DFT results

Crystal	Symmetry	System	Functional	Remark	Result
cobalt nickel silicide CoNi2Si6	Immm	(001) biaxial strain, ε = -0.5%	LDA	-	a-axis length 3.741 Å; b lattice parameter 5.295 Å; length of lattice vector c 11.30 Å; density 5.116 g/cc; average nearest-neighbor distance 2.286 Å; distance from cobalt to the closest atom in its first coordination shell 2.282 Å
In2AlAs3	C222	-	PET-OMAD-S+D3(BJ) (machine-learned potential)	-	incompressibility 63 GPa
AgCuCoSn intermetallic	F-43m	pressurized to 10 GPa	GGA-PBEsol	-	V/N 13.8 Å³ per atom
dolomite (CaMgC2O6)	-	-	GGA-PBEsol	-	CBM effective mass 1.70 m0
Zn2Ge2AsP3	C2	-	GGA-PBE	-	CBM effective mass 0.07 m0
AgEuHfWO6	F-43m	-	r²SCAN	doubtful	density of electronic states g(E) within roughly 0.2 eV on either side of the Fermi level 0.292 states/eV per atom; degree of spin polarisation around EF 12.64 %
lithium bismuth titanium oxide LiBiTi2O6	P4/mmm	-	GGA-PBE	-	density 5.760 g/cc; average nearest-neighbor distance 2.088 Å; a-axis length 3.874 Å; length of lattice vector c 7.831 Å; average distance from the Ti site to its 6 nearest neighbors 1.950 Å
lead zirconium oxide (PbZrO3)	P4mm	(001) biaxial strain, ε = -2%	HSE06@PBE	-	computed Eg 3.14 eV
rock-salt lithium hydride	-	(001) biaxial strain, ε = -2%	HSE06@PBE	-	computed Eg 3.64 eV
LiLaSb2O7	I-4m2	-	PET-OMat-S (machine-learned potential)	-	GH 46.81 GPa; E_VRH 115.0 GPa; C11 207.0 GPa; C12 5.07 GPa; C13 45.86 GPa; C33 74.34 GPa
HfPdGe	P4/nmm	-	r²SCAN	-	density of electronic states g(E) within roughly 0.2 eV on either side of the Fermi level 0.683 states/eV per atom
MoPtNiAl3 intermetallic	Amm2	-1.2% strain applied along the [100] axis	GGA-PBEsol	-	V/N 13.7 Å³ per atom
MgHgZnS3	P3m1	-	GGA-PBEsol	-	formation energy -0.65 eV/atom
lead(II) selenide (PbSe)	-	two-dimensional (2D) nanosheet, biaxial strain ε∥ = -1.2%	r²SCAN	-	CBM effective mass 0.13 m0
niobium tungsten carbide Nb3WC2	Cm	-	SCAN	-	density of electronic states g(E) within roughly 0.2 eV on either side of the Fermi level 0.397 states/eV per atom
CoPb3Bi intermetallic	P4_2/mnm	-	GGA-PBE	-	V/N 26.9 Å³ per atom